DFT results

According to HSE06 ΔSCF on r²SCAN+rVV10 geometries, a surface Hf atom (bonded to 6 O, and to F of the adsorbate; 1.9 Å below the adsorbate-free surface's top heavy atom) beside intact adsorbed hexafluorobutadiene on hydroxylated m-HfO2(-111) slab with 2.3 singly coordinated and 2.3 bridge-bonded OH groups per nm² of surface (adsorption density 0.76 nm⁻²) (remark: its lab check passed, but had no case like this; a bond of the surface opens; less sure for a transition metal in a compound) has a Hf 4f7/2 BE shift from the substrate signal of 0.21 eV.